Calculated properties

metal-insulator-metal stack (amorphous Al2O3, TiN(001) electrodes, O excess of 5.2 atoms/nm²), Al atom (bonded to 4 O at 1.72 to 1.92 Å; 2.7 Å from the defect's centre; 5.3 Å into the amorphous Al2O3 from the electrode's outer plane) at an O vacancy (3.8 Å into the amorphous Al2O3 from the electrode's outer plane) in a stack by r2SCAN ΔSCF (remark: atoms' shifts narrowly missed their lab check; one small model of the interface; the stack has a lower, rebuilt form; the oxide's binding energies are probably too high) => BE(Al 2p) from the Fermi level after calibration against a single measured line 75.22 eV
monoclinic HfO2(001) between Ti3AlC(001) electrodes, added Al atom (bonded to 4 O at 1.77 to 1.82 Å; 2.8 Å into the monoclinic HfO2(001) from the electrode's outer plane) at Al on Hf's site (2.8 Å into the monoclinic HfO2(001) from the electrode's outer plane) in a stack by LAK ΔSCF on r2SCAN geometries (remark: atoms' shifts narrowly missed their lab check; one small model of the interface; the stack's own moments are left out) => BE(Al 2p) from the Fermi level after calibration against a single measured line 75.32 eV